* beta-Si3N4 (space group P63/m), Mg on Si's site, charge 0, spin 1, about Cs symmetry: DD-PBE0 on HSE06 geometries net spin on all the Mg atoms 0.00 electrons, net spin on all the N atoms 2.00 electrons, net spin on all the Si atoms 0.00 electrons
* α-quartz silicon dioxide (space group No. 154), nearest-neighbor Mg_Si–V_O pair, charge state +1, total spin 1/2, approximate point group C1: r2SCAN on HSE06 geometries (remark: HSE06, which gave the structure, may spread the hole too far) net spin on all the Mg atoms -0.01 electrons, net spin on all the O atoms 1.02 electrons, net spin on all the Si atoms -0.01 electrons